DFT results

| crystal | symmetry | theory | formation energy [eV per atom] |
|---|---|---|---|
| hexagonal K₄Na₂AsP | P6̄m2 | r²SCAN+rVV10 | -0.5 |